Calculated properties

| formula | symmetry | theory | result |
|---|---|---|---|
| Co2Fe | P4/mmm | DFT (r2SCAN) | Co–Co nearest-neighbor distance 2.44 Å; shortest Fe–Co distance 2.44 Å |
| Te2Y5Zn2 | Cmcm | r2SCAN+rVV10 | Fermi-level density of states 0.67 per eV per atom |
| Y3Pd4 | R-3 | DFT (r2SCAN) | ε_2^inter(0.5 eV) 71; ε_2^inter(0.75 eV) 54; ε_2^inter(1 eV) 44; ε_2^inter(1.25 eV) 30; ε_2^inter(1.5 eV) 20; ε_2^inter(2 eV) 12 |
| K2LaUTe4 | P2/m | r2SCAN+rVV10 | shortest U–Te distance 3.20 Å; shortest La–Te distance 3.23 Å; shortest K–Te distance 3.50 Å |
| Ge2ON2 | Cc | DFT (r2SCAN) | Bader partial charge averaged over Ge sites 2.25 e; Bader partial charge averaged over O sites -1.28 e; Bader partial charge averaged over N sites -1.60 e |
| Ti6CoRh5 | Cmmm | DFT (r2SCAN) | maximum spin moment within an atomic sphere 1.63 μ_B |
| YCo2Ga3 | P6/mmm | DFT (r2SCAN) | Y 4d partial density of states at the Fermi level per eV per Y atom 0.41; Co 3d partial density of states at the Fermi level per eV per Co atom 0.80; Ga 4s partial density of states at the Fermi level per eV per Ga atom 0.013; Ga 4p partial density of states at the Fermi level per eV per Ga atom 0.17 |
| C3H5ClCu2N4S | C2/c | r2SCAN+rVV10 | splitting of the top two valence bands 0.00 eV |